Calculated properties

r2SCAN+SOC gives a substitutional cadmium impurity at the gold site (11-fold site) in Sn2Zn3Au2 (P63/mmc) (1 of 12 replaced) a density of states within about 0.4 eV of the Fermi level of 0.310 states/eV per atom.
HSE12s predicts that a substitutional tin impurity at the zirconium site in Ag3Zr3S8 (R-3m) (1 of 6 replaced) (remark: doubtful: the cells may differ in a second way, such as a distortion that only some of them made, so their differences needn't come from the stated change) has a density of states within about 0.4 eV of the Fermi level of 0.186 states/eV per atom.
PBEsol predicts that a neutral iridium-on-copper antisite in CuAg3Co3Ir (P-4m2) (supercell size: 32 atoms) has a density of states within about 0.4 eV of the Fermi level of 1.046 states/eV per atom, a spin polarisation near the Fermi level of -59.01 %, a net spin moment of the cell of 25.37 μB and a largest spin moment on one atom of 1.874 μB.
r2SCAN predicts that a substitutional copper impurity at the platinum site (site 2 of 2) in NiPt3Fe4 (P4/mmm) (with 8.33% copper) has a density of states within about 0.4 eV of the Fermi level of 0.656 states/eV per atom, a spin polarisation near the Fermi level of -56.52 %, a net spin moment of the cell of 56.72 μB and a largest spin moment on one atom of 3.240 μB.